Crystal; Space group; Case; Method; Remark; Result
In3Al2Sb5; C2/m; -; r²SCAN; -; mean bond length between the Al site and its 6 nearest neighbours 2.877 Å
AuCu5; P-62m; -; TM; -; formation enthalpy 0.00 eV per atom
FeMoB2; Amm2; -; optB88-vdW; -; calculated E_gap 0.00 eV
RbLi2LaCl6; R-3; -; GGA-PBEsol; -; bulk modulus 15 GPa
La6In2AlGe; F222; -; r²SCAN; -; formation enthalpy -0.57 eV per atom
nickel(II) selenite; Pnma; ε_biax = -4.5% in the (001) plane; r²SCAN; "not the ground state; doubtful"; directionally averaged hole effective mass (harmonic mean) 1.665 m0
LaPdAuSn2; P4/nmm; -0.75% uniaxial strain along [110]; vdW-DF-C09; -; "DOS near E_F (about ±0.2 eV) 0.406 states/eV per atom; strain energy 0.295 meV atom⁻¹; σ (uniaxial, tension positive) -0.522 GPa"
Pb4GeSe5; I4; -; mBEEF; doubtful: it includes the strain energy of another functional's geometry; formation enthalpy -0.43 eV per atom
Re3VS6Se2; P3m1; -; rVV10; -; "density 6.999 g/cm^3; mean nearest-neighbour (NN) spacing 2.437 Å; a-axis lattice constant 3.282 Å; c-axis lattice parameter 24.41 Å; mean bond length between the Re site and its 6 nearest neighbours 2.455 Å"
Sr3Ag2Zn2P4; P-3m1; -; r²SCAN; -; average volume per atom 22.3 Å³/atom
In3AlSb4; P4/mmm; -; PET-MAD-S 1.6 (machine-learned potential); -; average volume per atom 27.0 Å³/atom
Hf2MoTiO8; C222; -; LDA; -; magnetic moment per atom 0.14 μB per atom
Mn12Si5; R32; -; LAK; doubtful: it includes the strain energy of another functional's geometry; formation enthalpy -0.08 eV per atom
Y2Pt5Si2; P4/mmm; -; r²SCAN; without LO-TO splitting; maximum zone-center phonon frequency (no LO-TO splitting) 444 cm⁻¹
PdNiPtSi2; Pmc21; ε_biax = +2.4% in the (100) plane; SevenNet-0 (machine-learned potential); doubtful: it relaxed to a cell whose proportions differ from the given one's by over 8%; average volume per atom 13.8 Å³/atom
Ga4BAs4Sb; R3m; -; vdW-DF2; -; DOS near E_F (about ±0.2 eV) 0.057 states/eV per atom